Simulation summary

When Lu3PtAl3Si2 (space group P-62m) is calculated with r2SCAN, the CIE L* is 77, the redness (a*) is -3, the b* (CIELAB color) is 1 and the metric chroma C*_ab is 3.